Calculated properties

K2AcNb3O9 (No. 123) by phonons alone in PBEsol, at 300 K -> electron mean free path λ (300 K) 8.4 nm
SrNi2Ge (No. 194) by phonons alone in PBEsol, at 300 K -> electron mean free path λ (300 K) 9.5 nm
Li4Be2GeSi (No. 187) by phonons alone in PBEsol, at 300 K -> electron mean free path λ (300 K) 21.0 nm
AuIn (No. 194) by phonons alone in PBEsol, at 300 K -> electron mean free path λ (300 K) 9.7 nm
SrNiN (No. 123) by phonons alone in PBEsol, at 300 K -> electron mean free path λ (300 K) 34.4 nm
Ru2AlSi (No. 225) by phonons alone in PBEsol, at 300 K -> electron mean free path λ (300 K) 15.5 nm
Sr2Cd2I (No. 194) by phonons alone in PBEsol, at 300 K -> electron mean free path λ (300 K) 7.3 nm
Sr2Zn2Br (No. 194) by phonons alone in PBEsol, at 300 K -> electron mean free path λ (300 K) 8.1 nm
SrPd2P2 (P4/mmm) by phonons alone in PBEsol, at 300 K -> electron mean free path λ (300 K) 10.0 nm
KC3 (No. 164) by phonons alone in PBEsol, at 300 K -> electron mean free path λ (300 K) 16.8 nm
La2Ni2Sn (No. 71) by phonons alone in PBEsol, at 300 K -> electron mean free path λ (300 K) 4.9 nm
PaNi (No. 63) by phonons alone in PBEsol, at 300 K -> electron mean free path λ (300 K) 4.3 nm